Task: estimate the PBEsol on HSE06 bands + spin-orbit coupling result for KSbTe2 (space group R-3m).
Answer: electron mobility averaged over all directions at 300 K 207.6 cm²/Vs, ab-plane electron mobility μe at T = 300 K 284.2 cm²/Vs and electron mobility μe in the c direction at 300 K 54.27 cm²/Vs

Task: estimate the DFT (PBEsol) result for Sb₄AlNAs₄ (space group I4̄) (fixed Sb₄GaNAs₄ cell).
Answer: density of states N(E) averaged over approximately EF ± 0.2 eV 0.212 states/eV per atom

Task: estimate the vdW-DF3-opt1 result for Ba₂ScAuO₆ (space group Fm3̄m).
Answer: G_VRH 88.05 GPa, Hill-averaged Young's modulus 221.2 GPa, C11 277.9 GPa, C12 87.59 GPa and C44 83.61 GPa

Q: What does vdW-DF3-opt2 give for TiIrRhPt (space group Pmmm) (remark: without LO-TO splitting)?
A: The top zone-centre optical mode is 221 cm⁻¹.

Task: estimate the DFT-LDA result for SrAlGaS₄ (space group I222).
Answer: formation energy -1.42 eV per atom

Task: estimate the MS2 result for MgZnO2 (space group P-4m2) (-4.5% biaxial strain in the (001) plane).
Answer: E_strain 17.32 meV atom⁻¹ and avg. in-plane stress (+ = tension) -5.654 GPa

Task: estimate the MS1 result for TaWMo₃ (space group I4mm).
Answer: formation energy -0.12 eV per atom

Q: What does DFT (PBEsol) give for Sr₂Au₃Pb (space group R3̄m) (fixed Sr₂Au₃Ge cell)?
A: The lowest optical phonon frequency at Γ (imaginary shown as negative) is 41.21 cm⁻¹.